Computed values

According to RPBE + transition-state theory with a kT/h prefactor, an O vacancy near the interface of SiO2 on the polar faces of 4H-SiC (model 3) (0.6 Å into the amorphous SiO2 from interface 2, the C face, (000-1), of 4H-SiC against SiO2, total charge 0, reaction: Si-C + HF → Si-F + H-C) (remark: one path at one site in one model; may include a change elsewhere in the stack; not checked against measurements) has a common logarithm of the forward rate coefficient in s⁻¹, with zero-point correction, at 125 °C of -18.1, a common logarithm of the forward rate coefficient in s⁻¹, with zero-point correction, at 400 °C of -5.2, a log10 kr (s⁻¹, ZPE-corrected, T = 125 °C) of -27.0 and a log10 kr (s⁻¹, ZPE-corrected, T = 400 °C) of -10.5.